First-principles data

Within r²SCAN+rVV10, a reconstruction of the F-bearing fluorinated (-111) facet of m-HfO2, with 0.8 O removed per nm² and 2 F put in place of each (in-plane supercell area: 1.31 nm2) (remark: a rebuilt layer, which a real surface needn't reach) is found to have a mean Bader charge before the modification (surface Hf bonded to 1 F of the added atoms) of 2.76 e, a mean Bader charge after the modification (surface Hf bonded to 1 F of the added atoms) of 2.79 e, a mean length of the intact back bonds to F, O before the modification (surface Hf bonded to 1 F of the added atoms) of 2.152 Å and a mean length of the intact back bonds to F, O after the modification (surface Hf bonded to 1 F of the added atoms) of 2.147 Å.
Within r²SCAN+rVV10, the previously adsorbate-free (10-10) face of AlN loaded with 3.2 HCl per square nanometer (in-plane supercell area: 0.93 nm2) is found to have a mean Bader charge before the modification (surface N bonded to 1 H of the added atoms) of -2.42 e, a mean Bader charge after the modification (surface N bonded to 1 H of the added atoms) of -2.08 e, a mean length of the intact back bonds to Al before the modification (surface N bonded to 1 H of the added atoms) of 1.804 Å and a mean length of the intact back bonds to Al after the modification (surface N bonded to 1 H of the added atoms) of 1.884 Å.
initially unpassivated aluminum (111) surface with bromine adsorbed to an areal density of 4.8 atoms/nm² (in-plane supercell area: 0.83 nm2) was studied in r²SCAN+rVV10 (remark: a rebuilt layer, which a real surface needn't reach), where its mean Bader charge before the modification (surface Al bonded to 1 Br of the added atoms) equals 0.01 e, its mean Bader charge after the modification (surface Al bonded to 1 Br of the added atoms) equals 0.41 e, its mean length of the intact back bonds to Al before the modification (surface Al bonded to 1 Br of the added atoms) equals 2.835 Å and its mean length of the intact back bonds to Al after the modification (surface Al bonded to 1 Br of the added atoms) equals 2.855 Å.
Within r²SCAN+rVV10, hydroxylated anatase TiO2(001) with 4.7 × 10¹⁴ terminal OH cm⁻² and 6.2 × 10¹⁴ adsorbed HF cm⁻² (in-plane supercell area: 1.28 nm2) (remark: a rebuilt layer, which a real surface needn't reach) is found to have a mean Bader charge before the modification (surface O bonded to 1 H of the added atoms) of -1.15 e, a mean Bader charge after the modification (surface O bonded to 1 H of the added atoms) of -1.21 e, a mean length of the intact back bonds to Ti before the modification (surface O bonded to 1 H of the added atoms) of 1.802 Å and a mean length of the intact back bonds to Ti after the modification (surface O bonded to 1 H of the added atoms) of 2.146 Å.
Within r²SCAN+rVV10, F-covered RuAl(110) at a coverage of 4.0 F atoms/nm², starting from the clean surface (in-plane supercell area: 1.00 nm2) (remark: a rebuilt layer, which a real surface needn't reach; r2SCAN+rVV10's magnetism here may be an artefact) is found to have a mean Bader charge before the modification (surface Al bonded to 1 F of the added atoms) of 1.72 e, a mean Bader charge after the modification (surface Al bonded to 1 F of the added atoms) of 1.91 e, a mean length of the intact back bonds to Ru before the modification (surface Al bonded to 1 F of the added atoms) of 2.573 Å and a mean length of the intact back bonds to Ru after the modification (surface Al bonded to 1 F of the added atoms) of 2.581 Å.
Within r²SCAN+rVV10, initially bare Cu(111), after adsorbing 13.7 H per nm² (0.66 nm² cell) is found to have a mean Bader charge before the modification (surface Cu bonded to 2 H of the added atoms) of -0.03 e, a mean Bader charge after the modification (surface Cu bonded to 2 H of the added atoms) of 0.20 e, a mean length of the intact back bonds to Cu before the modification (surface Cu bonded to 2 H of the added atoms) of 2.513 Å and a mean length of the intact back bonds to Cu after the modification (surface Cu bonded to 2 H of the added atoms) of 2.523 Å.
Si0.5Ge0.5(100)-(2×1), with one Cl on each dimer atom, after adsorbing 19.6 O per nm² (1.23 nm² cell) was studied in r²SCAN+rVV10 (remark: a rebuilt layer, which a real surface needn't reach; one random arrangement of the alloy), where its mean Bader charge before the modification (surface Ge bonded to 1 O of the added atoms) equals 0.20 e, its mean Bader charge after the modification (surface Ge bonded to 1 O of the added atoms) equals 0.88 e, its mean length of the intact back bonds to Ge before the modification (surface Ge bonded to 1 O of the added atoms) equals 2.445 Å and its mean length of the intact back bonds to Ge after the modification (surface Ge bonded to 1 O of the added atoms) equals 2.674 Å.
(101)-oriented α-cristobalite SiO2 whose surface, originally holding 4.9 F/nm², has lost 1.2 O/nm² and gained 2 F for every O lost (in-plane supercell area: 1.63 nm2) was studied in r²SCAN+rVV10, where its mean Bader charge before the modification (surface Si bonded to 1 F of the added atoms) equals 3.37 e, its mean Bader charge after the modification (surface Si bonded to 1 F of the added atoms) equals 3.38 e, its mean length of the intact back bonds to O before the modification (surface Si bonded to 1 F of the added atoms) equals 1.612 Å and its mean length of the intact back bonds to O after the modification (surface Si bonded to 1 F of the added atoms) equals 1.603 Å.
Within r²SCAN+rVV10, initially clean TiN(100) with 2.8 nm⁻² of N replaced, each by 3 Cl (in-plane supercell area: 0.71 nm2) (remark: a rebuilt layer, which a real surface needn't reach) is found to have a mean Bader charge before the modification (lifted surface Ti bonded to 4 Cl of the added atoms) of 1.84 e and a mean Bader charge after the modification (lifted surface Ti bonded to 4 Cl of the added atoms) of 1.79 e.
a rearranged form of amorphous Al2O3 with OH, after adsorbing 5.4 HF per nm² (1.11 nm² cell) was studied in r²SCAN+rVV10 (remark: a rebuilt layer, which a real surface needn't reach; one patch of a glass that a learned potential made), where its mean Bader charge before the modification (surface Al bonded to 1 F of the added atoms) equals 2.59 e, its mean Bader charge after the modification (surface Al bonded to 1 F of the added atoms) equals 2.61 e, its mean length of the intact back bonds to O before the modification (surface Al bonded to 1 F of the added atoms) equals 1.873 Å and its mean length of the intact back bonds to O after the modification (surface Al bonded to 1 F of the added atoms) equals 1.884 Å.
Within r²SCAN+rVV10, Si(100) 2×1 with each dimer OH-capped on one atom and H-capped on the other, the OH-capped atoms all on the same side of the row, and 3.4 Cl per nm² substituted for OH (in-plane supercell area: 1.18 nm2) is found to have a mean Bader charge before the modification (surface Si bonded to 1 Cl of the added atoms) of 0.78 e, a mean Bader charge after the modification (surface Si bonded to 1 Cl of the added atoms) of 0.67 e, a mean length of the intact back bonds to Si before the modification (surface Si bonded to 1 Cl of the added atoms) of 2.378 Å and a mean length of the intact back bonds to Si after the modification (surface Si bonded to 1 Cl of the added atoms) of 2.375 Å.
Within r²SCAN+rVV10, initially bare amorphous InGaZnO4, after adsorbing 12.0 HCl per nm² (1.16 nm² cell) (remark: a rebuilt layer, which a real surface needn't reach; one patch of a glass that a learned potential made) is found to have a mean Bader charge before the modification (lifted surface In bonded to 5 Cl of the added atoms) of 1.84 e and a mean Bader charge after the modification (lifted surface In bonded to 5 Cl of the added atoms) of 1.70 e.
initially bare α-MoO3(010) with 7.0 × 10¹⁴ O atoms/cm² each replaced by 2 F (in-plane supercell area: 1.29 nm2) was studied in r²SCAN+rVV10 (remark: a rebuilt layer, which a real surface needn't reach; the slab may be too thin), where its mean Bader charge before the modification (lifted surface Mo bonded to 3 F of the added atoms) equals 2.80 e, its mean Bader charge after the modification (lifted surface Mo bonded to 3 F of the added atoms) equals 2.88 e, its mean length of the intact back bonds to O before the modification (lifted surface Mo bonded to 3 F of the added atoms) equals 2.180 Å and its mean length of the intact back bonds to O after the modification (lifted surface Mo bonded to 3 F of the added atoms) equals 1.743 Å.
the surface obtained by adsorbing 1.5 HCl per nm² on the bare (111) face of bixbyite-structured Y2O3 (in-plane supercell area: 1.94 nm2) was studied in r²SCAN+rVV10, where its mean Bader charge before the modification (surface O bonded to 1 H of the added atoms) equals -1.44 e, its mean Bader charge after the modification (surface O bonded to 1 H of the added atoms) equals -1.36 e, its mean length of the intact back bonds to Y before the modification (surface O bonded to 1 H of the added atoms) equals 2.198 Å and its mean length of the intact back bonds to Y after the modification (surface O bonded to 1 H of the added atoms) equals 2.418 Å.
Within r²SCAN+rVV10, initially bare bixbyite In2O3(111), after adsorbing 6.8 HCl per nm² (1.78 nm² cell) (remark: a rebuilt layer, which a real surface needn't reach) is found to have a mean Bader charge before the modification (lifted surface In bonded to 4 Cl of the added atoms) of 1.90 e, a mean Bader charge after the modification (lifted surface In bonded to 4 Cl of the added atoms) of 1.72 e, a mean length of the intact back bonds to O before the modification (lifted surface In bonded to 4 Cl of the added atoms) of 2.151 Å and a mean length of the intact back bonds to O after the modification (lifted surface In bonded to 4 Cl of the added atoms) of 2.105 Å.
β-Si3N4(0001) with 6.0 NH2 and 6.0 NH per nm², after adsorbing 2.7 HF per nm² (1.50 nm² cell) was studied in r²SCAN+rVV10, where its mean Bader charge before the modification (lifted surface N bonded to 2 H of the added atoms) equals -1.57 e and its mean Bader charge after the modification (lifted surface N bonded to 2 H of the added atoms) equals -1.13 e.